When a C atom (bonded to 3 H and Si; one of 3 alike) of intact adsorbed SiMe3(OH) on pristine CoSi2(111) terminated by a complete Si–Co–Si triple layer (coverage = 0.91/nm2) is calculated with RPBE ΔSCF on r2SCAN+rVV10 geometries (remark: not checked against measurements; the hole is probably overscreened in this small cell), the core-level C 1s binding-energy shift (relative to C bonded to 3 H and Si in gaseous SiMe3(OH), after adding the adsorbate-free surface's work function) is -0.10 eV.
We ran r2SCAN ΔSCF on r2SCAN+rVV10 geometries on a C atom (in C2H6Al; bonded to 3 H and Al, and to Al of the surface) of reacted AlMe3 (split into C2H6Al (on Al and N) and CH3 (on Al)) on clean AlN(10-10) (coverage = 1.08/nm2) (remark: not checked against measurements; other products may be lower) and found that its C 1s core-level shift (CLS) referenced to C coordinated by 3 H and Al in the free AlMe3 molecule is -0.48 eV, its initial-state component of the C 1s chemical shift with respect to C with one Al and 3 H neighbours in trimethylaluminium vapour is 1.02 eV and its final-state (screening) part of the C 1s shift (relative to C bonded to 3 H and Al in gaseous AlMe3) is -1.50 eV.
We ran PBEsol ΔSCF on r2SCAN geometries on C at the O position neighboring the O vacancy in monoclinic ZrO2 (P21/c, #14) (charge 0, on the O site with 3 Zr at 2.05 to 2.16 Å and the O site with 4 Zr at 2.15 to 2.27 Å, atom: C with 4 Zr at 2.09 to 2.26 Å and 1 O at 2.71 Å, part of the defect) (remark: such values missed their lab check; less sure, as charge may have moved towards the hole) and found that its C 1s BE shift referenced to the C_i defect with charge +4 is -10.32 eV.
When a C atom (in C2F3O2; bonded to 3 F and C) of reacted CF3COOH (split into C2F3O2 (on Hf) and H (on O)) on hydroxylated monoclinic HfO2(-111), with 2.3 terminal OH and 2.3 bridging OH per nm² (coverage 0.76 per nm²) is calculated with r2SCAN ΔSCF on r2SCAN+rVV10 geometries (remark: not checked against measurements; other products may be lower), the ΔBE(C 1s) vs. C bonded to 3 F and C in CF3COOH(g) is -1.43 eV, the ΔBE_initial-state(C 1s) vs. C bonded to 3 F and C in CF3COOH(g) is -0.28 eV and the C 1s BE shift due to final-state effects (ref. C bound to 3 F and C in CF3COOH vapour) is -1.15 eV.
We ran RPBE ΔSCF on r2SCAN+rVV10 geometries on a C atom (bonded to 2 H, O and C) of intact adsorbed EtOH on half-monolayer (2×1) phase of O in triply coordinated sites on Mo(110) (coverage = 0.89/nm2) (remark: not checked against measurements) and found that its core-level C 1s binding-energy shift (relative to C bonded to 2 H, O and C in gaseous EtOH, after adding the adsorbate-free surface's work function) is -0.59 eV.
When a C atom (bonded to 3 H and B) of intact adsorbed BMe3 on clean RuAl(110) (coverage = 1.00/nm2) is calculated with PBEsol ΔSCF on r2SCAN+rVV10 geometries (remark: not checked against measurements), the core-level C 1s binding-energy shift (relative to C bonded to 3 H and B in gaseous BMe3, after adding the adsorbate-free surface's work function) is -1.76 eV.
We ran r2SCAN ΔSCF on r2SCAN+rVV10 geometries on a C atom (in C9H17HfN2; bonded to 3 H and N; one of 4 alike) of the adsorbed product of the step O-H* + HfCp(NMe2)3 → O-Hf(C5H5)(NMe2)2* + HNMe2 on hydroxylated α-cristobalite SiO2(101) (single silanols, 4.9 OH/nm²) (coverage = 0.61/nm2) (remark: not checked against measurements; the product may have lower forms) and found that its ΔBE(C 1s) vs. C bonded to 3 H and 1 N in HfCp(NMe2)3(g) is 0.36 eV, its C 1s XPS binding energy shift due to initial-state effects, relative to C attached to 3 H and N in HfCp(NMe2)3 precursor vapor is 0.75 eV and its screening part of the carbon 1s core-level shift measured from C with 3 H and one N as bonded neighbours in CpHf(NMe2)3 vapour is -0.39 eV.
We ran r2SCAN ΔSCF on r2SCAN+rVV10 geometries on a C atom (bonded to O and Ru, and to 3 Ru of the surface; one of 3 alike) of intact adsorbed tricarbonyl(2,3-dimethylbutadiene)ruthenium on Ru(0001) slab with an ordered (2×2) overlayer of O adatoms in threefold hcp positions (¼ monolayer) (coverage = 0.99/nm2) (remark: not checked against measurements; at best metastable, as a reacted form is lower) and found that its chemical shift ΔEb of the C 1s photoelectron line, aligned to vacuum by adding the pre-adsorption work function and referred to C attached to O and Ru in gas-phase Ru(dmbd)(CO)3 is -2.34 eV, its initial-state part of the C 1s shift (relative to C bonded to O and Ru in gaseous Ru(dmbd)(CO)3, after adding the adsorbate-free surface's work function) is 0.80 eV and its final-state (screening) part of the C 1s shift (relative to C bonded to O and Ru in gaseous Ru(dmbd)(CO)3, after adding the adsorbate-free surface's work function) is -3.14 eV.
We ran RPBE ΔSCF on r2SCAN+rVV10 geometries on a C atom (in C4H10AlO; bonded to H, O and 2 C) of reacted AlMe2(OiPr) (split into C4H10AlO (on Rh) and CH3 (on Rh)) on clean Rh(111) surface (coverage = 1.01/nm2) (remark: not checked against measurements; other products may be lower) and found that its core-level C 1s binding-energy shift (relative to C bonded to H, O and 2 C in gaseous AlMe2(OiPr), after adding the adsorbate-free surface's work function) is -0.68 eV.
When F at the C position neighboring the C vacancy in 4H-SiC (4H polytype, charge +1, on the C site with 4 Si at 1.89 Å and the C site with 4 Si at 1.88 to 1.90 Å, atom: C with 4 Si at 1.89 to 1.96 Å, 2.9 Å from the defect) is calculated with PBEsol ΔSCF on r2SCAN geometries (remark: such values missed their lab check), the carbon 1s core-electron binding energy minus its value at the same site in the defect-free lattice is 0.55 eV and the C 1s core-level binding energy shift relative to the average over C sites in the perfect crystal is 0.58 eV.
When C at the Al position neighboring C at the O position in corundum (Al2O3) (charge +3, atom: C with 2 O at 1.48 to 1.51 Å, 1 C at 1.49 Å and 1 Al at 2.16 Å, part of the defect) is calculated with r2SCAN ΔSCF (remark: such values missed their lab check; less sure, as charge may have moved towards the hole), the C 1s XPS chemical shift vs. C on the Al site (q = +1) is -3.53 eV and the final-state contribution to the C 1s core-level shift relative to C on the Al site in charge state +1 is -0.37 eV.
We ran r2SCAN ΔSCF on HSE06 geometries on a C atom (bonded to 1 C at 1.31 Å and 2 Si at 1.83 to 1.84 Å; bonded to the added C; 6.4 Å into the 4H-SiC from the interface) at interstitial C (charge +1; spin moment 1 μB; 7.3 Å into the 4H-SiC from the interface) in a stack of SiO2/4H-SiC(11-20) interface (remark: atoms' shifts narrowly missed their lab check; one small model of the interface; the mean of any spin-split line) and found that its shift in the carbon 1s core-electron binding energy from its mean inside the pristine 4H-SiC is 0.84 eV.
When a C atom (bonded to 3 H and N; C-N 1.46 Å) of intact adsorbed HfCp(NMe2)3 on unpassivated silicon (100) in the p(2×2) tilted-dimer structure (coverage = 0.85/nm2) is calculated with r2SCAN ΔSCF on r2SCAN+rVV10 geometries (remark: not checked against measurements; partly dissociated, with a bond stretched by over 18%), the ΔBE(C 1s) vs. C bonded to 3 H and 1 N in HfCp(NMe2)3(g) is -0.16 eV, the C 1s XPS binding energy shift due to initial-state effects, relative to C attached to 3 H and N in HfCp(NMe2)3 precursor vapor is 1.39 eV and the screening part of the carbon 1s core-level shift measured from C with 3 H and one N as bonded neighbours in CpHf(NMe2)3 vapour is -1.55 eV.
When a C atom (bonded to N and 2 C; C-N 1.35 Å, C-C 1.39 to 1.41 Å) of intact adsorbed benzotriazole on (2×2)-O_fcc/Ir(111) at θ_O = 0.25 (coverage = 0.98/nm2) is calculated with RPBE ΔSCF on r2SCAN+rVV10 geometries (remark: not checked against measurements), the core-level C 1s binding-energy shift (relative to C bonded to N and 2 C in gaseous benzotriazole, 1.36, 1.39 and 1.41 Å from its heavy neighbours, after adding the adsorbate-free surface's work function) is -0.41 eV.
When a C atom (bonded to 3 H and N; one of 6 alike) of intact adsorbed ZrCp(NMe2)3 on clean MgO(100) (coverage = 0.71/nm2) is calculated with r2SCAN ΔSCF on r2SCAN+rVV10 geometries (remark: not checked against measurements; a bond of the surface opens), the C 1s core-level shift (CLS) referenced to C with 3 H and one N as bonded neighbors in an isolated ZrCp(NMe2)3 molecule is -0.65 eV, the initial-state part of the C 1s shift (relative to C bonded to 3 H and N in gaseous ZrCp(NMe2)3) is 0.41 eV and the final-state (screening) part of the C 1s shift (relative to C bonded to 3 H and N in gaseous ZrCp(NMe2)3) is -1.06 eV.
We ran r2SCAN ΔSCF on r2SCAN+rVV10 geometries on a C atom (bonded to 3 H and Ga, and to Ti of the surface) of intact adsorbed GaMe3 on clean TiN(100) (coverage = 0.86/nm2) (remark: not checked against measurements; the hole is probably overscreened in this small cell) and found that its C 1s core-level shift relative to C bonded to 3 H and Ga in gas-phase GaMe3, with the work function of the adsorbate-free surface added is -2.26 eV and its final-state (screening) part of the C 1s shift (relative to C bonded to 3 H and Ga in gaseous GaMe3, after adding the adsorbate-free surface's work function) is -2.13 eV.
We ran PBEsol ΔSCF on r2SCAN+rVV10 geometries on a C atom (bonded to 3 H and Al, and to Ta of the surface; one of 2 alike) of intact adsorbed AlMe3 on clean cubic TaN(100) in a distorted geometry (coverage = 0.65/nm2) (remark: not checked against measurements; the thin slab distorts; the surface is metastable, as it has a lower form; the slab is probably too thin, so it may be 0.4 eV off) and found that its C 1s CLS (reference: C bonded to 3 H and Al in TMAl gas, WF of the adsorbate-free surface added) is -1.41 eV.
When a C atom (bonded to O and Mo; one of 3 alike) of intact adsorbed Mo(CO)6 on clean W(110) surface (coverage = 0.88/nm2) is calculated with RPBE ΔSCF on r2SCAN+rVV10 geometries (remark: not checked against measurements; at best metastable, as a reacted form is lower), the C 1s core-level shift (work function of the adsorbate-free surface added) with respect to C bound to O and Mo in gaseous molybdenum hexacarbonyl is -2.52 eV.
We ran r2SCAN ΔSCF on r2SCAN+rVV10 geometries on a C atom (bonded to 3 H and N) of intact adsorbed HNEtMe on clean NiAl(110) (coverage = 1.08/nm2) (remark: not checked against measurements; the hole is probably overscreened in this small cell) and found that its core-level C 1s binding-energy shift (relative to C bonded to 3 H and N in gaseous HNEtMe, after adding the adsorbate-free surface's work function) is -0.45 eV and its final-state (screening) part of the C 1s shift (relative to C bonded to 3 H and N in gaseous HNEtMe, after adding the adsorbate-free surface's work function) is -2.16 eV.
When a C atom (bonded to 3 H and C; 2.1 Å above the adsorbate-free surface's top heavy atom) of intact adsorbed iPrOH on surface-hydroxylated anatase TiO2(001) (4.7 OH_t/nm²) (coverage = 0.78/nm2) is calculated with PBEsol ΔSCF on r2SCAN+rVV10 geometries (remark: not checked against measurements; the real surface's full reconstruction is left out), the core-level C 1s binding-energy shift (relative to C bonded to 3 H and C in gaseous iPrOH) is -0.14 eV.
We ran HSE06 ΔSCF on r2SCAN+rVV10 geometries on a C atom (in C5HF6O2, which has no bond to the surface; bonded to H and 2 C) of reacted hexafluoroacetylacetone (enol) (split into C5HF6O2 (with no bond to the surface) and H (on N)) on NH2/NH-terminated a-Si3N4 (4.3 NH2 nm⁻², 4.3 NH nm⁻²) (coverage = 0.86/nm2) (remark: not checked against measurements; one small patch, and a learned potential made the glass; the surface is metastable, as it has a lower form; other products may be lower) and found that its C 1s binding energy shift vs. C bound to H and 2 C in gaseous hexafluoroacetylacetone is -3.43 eV.
We ran PBEsol ΔSCF on r2SCAN+rVV10 geometries on a C atom (bonded to 2 O and C) of intact adsorbed acetic acid on bare a-InGaZnO4 (coverage = 0.86/nm2) (remark: not checked against measurements; one small patch, and a learned potential made the glass; at best metastable, as a reacted form is lower; less sure, as electrons probably drifted into a level that the hole pulls down) and found that its ΔBE(C 1s) vs. C bonded to 2 O and C in AcOH(g) is -0.70 eV.
We ran r2SCAN ΔSCF on r2SCAN+rVV10 geometries on a C atom (in C6H6N; bonded to H and 2 C, and to Cu of the surface) of the adsorbed product of the step aniline → NHPh* + H* (aniline dissociates at a bond to H) on clean Cu(111) surface (coverage = 1.14/nm2) (remark: not checked against measurements; the product may have lower forms) and found that its C 1s core-electron binding energy shift (ΔCEBE) relative to C attached to H and 2 C in an isolated aniline molecule (adjacent heavy atoms at 1.39 and 1.40 Å), after adding the adsorbate-free slab's work function is -0.74 eV, its initial-state part of the C 1s shift (relative to C bonded to H and 2 C in gaseous aniline, 1.39 and 1.40 Å from its heavy neighbours, after adding the adsorbate-free surface's work function) is 1.71 eV and its final-state (screening) part of the C 1s shift (relative to C bonded to H and 2 C in gaseous aniline, 1.39 and 1.40 Å from its heavy neighbours, after adding the adsorbate-free surface's work function) is -2.45 eV.
When a C atom (in C4H10Ga; bonded to 3 H and C; one of 2 alike) of reacted GaEt3 (split into C4H10Ga (on Si and Ti) and C2H5 (on Si and Ti)) on bare, unpassivated (001) surface of the C54 polymorph of TiSi2 (coverage = 0.64/nm2) is calculated with r2SCAN ΔSCF on r2SCAN+rVV10 geometries (remark: not checked against measurements; the thin slab distorts; the surface is metastable, as it has a lower form; other products may be lower), the ΔEB(C 1s) relative to C bonded to 3 H and C in GaEt3(g), after adding the adsorbate-free surface's work function Φ is -1.27 eV, the initial-state part of the C 1s shift (relative to C bonded to 3 H and C in gaseous GaEt3, after adding the adsorbate-free surface's work function) is 0.61 eV and the final-state (screening) part of the C 1s shift (relative to C bonded to 3 H and C in gaseous GaEt3, after adding the adsorbate-free surface's work function) is -1.88 eV.
We ran r2SCAN ΔSCF on r2SCAN+rVV10 geometries on a C atom (in C5H3F6O2; bonded to 3 F and C; one of 2 alike) of reacted hexafluoroacetylacetone (enol) (turned into C5H3F6O2 (with H from the slab, on Si)) on H/Si0.5Ge0.5(100)-(2×1) with two H per dimer, one on each atom (coverage = 0.82/nm2) (remark: not checked against measurements; one random arrangement of the alloy; other products may be lower) and found that its C 1s CLS (reference: C in gas-phase Hhfac, bonded to 3 F and C, heavy-neighbour distances 1.34, 1.34, 1.34, 1.52 Å) is -2.09 eV, its initial-state part of the C 1s shift (relative to C bonded to 3 F and C in gaseous Hhfac, 1.34, 1.34, 1.34 and 1.52 Å from its heavy neighbours) is -1.03 eV and its final-state (screening) part of the C 1s shift (relative to C bonded to 3 F and C in gaseous Hhfac, 1.34, 1.34, 1.34 and 1.52 Å from its heavy neighbours) is -1.06 eV.
We ran r2SCAN ΔSCF on As on C's site next to interstitial C in C (Fd-3m) (charge -1, atom: C with 3 C at 1.33 to 1.38 Å, part of the defect) (remark: such values missed their lab check) and found that its C 1s binding energy shift with respect to the pristine bulk is -6.31 eV, its initial-state C 1s binding-energy shift with respect to the pristine crystal is -5.98 eV and its ΔEB(C 1s) due to final-state effects (vs. the pristine host) is -0.33 eV.
We ran PBEsol ΔSCF on r2SCAN+rVV10 geometries on a C atom (in C6H5S; bonded to H and 2 C) of reacted PhSH (split into C6H5S (on Co) and H (on Co)) on bare Co(0001) (coverage 1.19 per nm²) (remark: not checked against measurements; other products may be lower) and found that its core-level C 1s binding-energy shift (relative to C bonded to H and 2 C in gaseous PhSH, 1.39 and 1.39 Å from its heavy neighbours, after adding the adsorbate-free surface's work function) is -0.38 eV.